{"formula": "Bi3SbTe6", "case": "neutral Bi vacancy (site 1 of 3) in a sheet, 20-atom cell", "xc": "PBEsol+D3", "work function [eV]": 4.62}
{"formula": "In2GaSeS3", "sg": "P3m1", "case": "sheet, 1 layer", "xc": "DFT-LDA", "remark": "doubtful", "work function [eV]": 4.69}
{"formula": "Ni2GeSi(100) surface", "sg": "Pmn21, No. 31", "case": "slab thickness = 10.2 Å", "xc": "vdW-DF-cx", "work function [eV]": 4.83}
{"formula": "NiCoBr4", "sg": "C2/m, No. 12", "case": "2D sheet, 1-layer", "xc": "DFT-LDA", "work function [eV]": 5.51}
{"formula": "B2 OsHf(110) surface", "case": "slab thickness = 6.8 Å", "xc": "DFT (PBE)", "work function [eV]": 4.54}
{"formula": "MnFePdNi", "sg": "Pmm2", "case": "(110) surface, 6.4 Å film", "xc": "DFT (PBEsol)", "work function [eV]": 4.75}
{"formula": "W2GeSi(11-20) surface", "sg": "P-6m2, No. 187", "case": "slab thickness = 6.3 Å", "xc": "DFT (PBEsol)", "work function [eV]": 4.46}
{"formula": "MoW2(001) surface", "sg": "Fmmm, No. 69", "case": "slab thickness = 13.4 Å", "xc": "DFT (PBEsol)", "work function [eV]": 4.89}
{"formula": "Sn4CuAu3(100) surface", "sg": "C2/m, No. 12", "case": "slab thickness = 11.0 Å", "xc": "PW91", "work function [eV]": 4.16}
{"formula": "NiSi2", "sg": "Fm-3m", "case": "(110) surface, 11.5 Å film", "xc": "DFT (PBEsol)", "work function [eV]": 4.68, "measured": "NiSi2 (Fm-3m): work function 5.03 eV"}
{"formula": "PdPtGeSi(100) surface", "sg": "Pmn21, No. 31", "case": "slab thickness = 5.4 Å", "xc": "optB88-vdW", "work function [eV]": 4.68}
{"formula": "bismuth oxyselenide(100) surface", "sg": "I4/mmm, No. 139", "case": "slab thickness = 5.9 Å", "xc": "DFT (PBE)", "work function [eV]": 4.25}